Calculated properties

TiBi (space group Pm-3m, No. 221)
functional: DFT (r2SCAN)
lattice constant a: 3.510 Å
density: 9.862 g/cm³
mean distance to the nearest neighbour: 3.040 Å
shortest distance from Bi to another atom: 3.040 Å

Y2ZnMnO6 (space group C2/m, No. 12), FM
functional: DFT (PBEsol)
lattice constant a: 9.276 Å
lattice constant b: 5.283 Å
lattice constant c: 5.356 Å
density: 5.996 g/cm³
mean distance to the nearest neighbour: 1.964 Å
β of the conventional cell: 123.7 °

HfTiGe (space group P4/nmm), +2% biaxial strain in the (110) plane
functional: DFT (r2SCAN)
lattice constant a: 3.810 Å
lattice constant c: 7.490 Å
density: 9.136 g/cm³
mean distance to the nearest neighbour: 2.712 Å
shortest distance from Hf to its first shell of neighbours: 2.751 Å
longest distance from Hf to its first shell of neighbours: 2.838 Å

Cu2HgSiO4 (space group Pmn2_1, No. 31), uniaxial strain ε = -2.25% along [010]
functional: DFT (r2SCAN)
lattice constant a: 6.551 Å
lattice constant b: 5.058 Å
lattice constant c: 5.735 Å
density: 7.336 g/cm³
mean distance to the nearest neighbour: 1.806 Å
shortest distance from Cu to its first shell of neighbours: 1.970 Å